Computed values

When monoclinic CrTcF6 (C2/m) is calculated with r2SCAN+U shifted to the HSE06 gap, the n_c(589 nm) is 2.17, the refractive index at 589 nm for light polarized along b is 2.25 and the index of refraction for 589 nm light polarized perpendicular to the bc-plane is 2.94.
We ran r²SCAN on cubic MgAl5S8 (F-43m) and found that its reflectance (λ = 450 nm) is 16 %, its reflectance (λ = 550 nm) is 12 %, its reflectance (λ = 633 nm) is 7 % and its reflectance (λ = 650 nm) is 6 %.